Calculated properties

Formula, Theory, Remark, Specific heat capacity in the harmonic approximation at 100 K [J g⁻¹ K⁻¹], Specific heat capacity in the harmonic approximation at 150 K [J g⁻¹ K⁻¹], Specific heat capacity in the harmonic approximation at 200 K [J g⁻¹ K⁻¹], Specific heat capacity in the harmonic approximation at 250 K [J g⁻¹ K⁻¹], Specific heat capacity in the harmonic approximation at 300 K [J g⁻¹ K⁻¹], Specific heat capacity in the harmonic approximation at 400 K [J g⁻¹ K⁻¹]
amorphous Ge33S31Te29Se7, r2SCAN+rVV10, a learned potential made the glass, 0.209, 0.254, 0.279, 0.294, 0.303, 0.312